Calculations on In2BiSbTe6 (space group Pm) with r2SCAN+D3(BJ) yield a ΔEf of -0.29 eV/atom.
Calculations on Y4ZnPdAu2Al8 (space group Cm) with r2SCAN meta-GGA yield a ΔEf of -0.70 eV/atom.
With DFT-LDA, we obtain for SrPtZn (space group P-6m2) (remark: doubtful: it includes the strain energy of another functional's geometry) a ΔEf of -0.65 eV/atom.
With r2SCAN+SOC, we obtain for AlCu3Ag2 (space group P2/m) (remark: doubtful: it includes the strain energy of another functional's geometry) a ΔEf of -0.02 eV/atom.
Calculations on Pb3Ba5O8 (space group I4mm) with PBEsol+D3(BJ) (remark: doubtful: it includes the strain energy of another functional's geometry) yield a ΔEf of -2.05 eV/atom.
Calculations on FeW2MoS4 (space group P-1) with HSE06 hybrid DFT (remark: doubtful: it includes the strain energy of another functional's geometry) yield a ΔEf of -0.60 eV/atom.
Calculations on Mo5W2Ta (space group P42/mmc) with MS1 (remark: doubtful: it includes the strain energy of another functional's geometry) yield a ΔEf of -0.08 eV/atom.
Calculations on NiFe2Te2 (space group Ibam) with r2SCAN+D3(BJ) yield a ΔEf of -0.06 eV/atom.
Calculations on Rh5Pt3 (space group P4/mmm) with PET-OMAD-S (machine-learned potential) yield a ΔEf of -0.03 eV/atom.
With MACE-MPA-0 (machine-learned potential), we obtain for Sn2In (space group I4/mmm) a ΔEf of 0.02 eV/atom.
Calculations on ordered Si0.25Ge0.75S (space group C2) with r2SCAN+D3(BJ) yield a ΔEf of -0.36 eV/atom.
Calculations on ordered YAuSi0.75Ge0.25 (space group Cm) with DFT (PBEsol) yield a ΔEf of -0.90 eV/atom.